Ir5Pt (P4/mmm), (110) surface, 7.7 Å film by PBEsol => WF 5.69 eV
Ba1 Pd1 Sr2(001) slab (#63), 5.2 Å film by WC => WF 2.38 eV
In6 Pd2 Rh1(112̄0) slab (#164), 6.7 Å film by r²SCAN => WF 4.34 eV
Al3 Co1 Ru2(101) slab (#123), 13.9 Å film by mTASK (remark: doubtful: the cells may be in different spin or electronic states, so their differences needn't come from the stated change) => WF 3.54 eV